First-principles data

When KAg2AsBr6 in R3, rhombohedral is calculated with r2SCAN+rVV10, the distance to the next valence band is 0.00 eV.